At the GGA-PBEsol level, CdZnV2S7 [C2] shows an effective mass of electrons of 1.29 mₑ.

At the DFT-LDA level, Mg4SSe2Te [Amm2, No. 38] shows an effective mass of electrons of 0.20 mₑ.